Simulation summary

Formula & Symmetry & Method & Density [g/cm³] & Energy above competing phases [meV/atom] & Cohesive energy [eV/atom] & States at Fermi level [per eV per atom] \\
\hline
monoclinic YCa3O4 & C2/m & r²SCAN & 4.13 & 70 & 5.87 & 0.19 \\